Computed values

Q: What does r2SCAN give for Y3Mg3IrZn2 (space group #189)?
A: The EFG Vzz (Ir) is 1.61 ×10²¹ V/m², the EFG asymmetry parameter η at the Ir site is 0.00, the Ir quadrupolar coupling constant CQ (absolute value) is 31.7 MHz and the highest zero-field quadrupole resonance frequency of the Ir nuclei is 15.8 MHz.

Task: estimate the r2SCAN result for TiNiIrGa (space group #119).
Answer: EFG Vzz (Ir) -8.22 ×10²¹ V/m², EFG asymmetry parameter η at the Ir site 0.00, Ir quadrupolar coupling constant CQ (absolute value) 162 MHz and highest zero-field quadrupole resonance frequency of the Ir nuclei 81.1 MHz

Task: estimate the r2SCAN result for IrPt3Ge4 (space group Pm).
Answer: EFG Vzz (Ir) -6.09 ×10²¹ V/m², EFG asymmetry parameter η at the Ir site 0.86, Ir quadrupolar coupling constant CQ (absolute value) 120 MHz and highest zero-field quadrupole resonance frequency of the Ir nuclei 67.0 MHz

Q: What does r2SCAN give for CaAu2Al (space group #166)?
A: The EFG Vzz (Au) is 22.7 ×10²¹ V/m² and the EFG asymmetry parameter η at the Au site is 0.00.

Q: What does r2SCAN+rVV10 give for Ag3IrBr8 (space group #166)?
A: The EFG Vzz (Ir) is 2.14 ×10²¹ V/m², the EFG asymmetry parameter η at the Ir site is 0.00, the Ir quadrupolar coupling constant CQ (absolute value) is 42.3 MHz and the highest zero-field quadrupole resonance frequency of the Ir nuclei is 21.1 MHz.

Task: estimate the r2SCAN+rVV10 result for HgCdSe2 (space group Pmn21).
Answer: EFG Vzz (Hg) -1.07 ×10²¹ V/m², EFG asymmetry parameter η at the Hg site 0.70, Hg quadrupolar coupling constant CQ (absolute value) 10.0 MHz and highest zero-field quadrupole resonance frequency of the Hg nuclei 5.40 MHz

Task: estimate the r2SCAN result for Fe2Co3Pt2 (space group C2/m).
Answer: EFG Vzz (Pt) -3.39 ×10²¹ V/m² and EFG asymmetry parameter η at the Pt site 0.74

Task: estimate the r2SCAN result for Nb5IrPt4 (space group P4/mmm).
Answer: EFG Vzz (Ir) 2.66 ×10²¹ V/m², EFG asymmetry parameter η at the Ir site 0.00, Ir quadrupolar coupling constant CQ (absolute value) 52.5 MHz and highest zero-field quadrupole resonance frequency of the Ir nuclei 26.2 MHz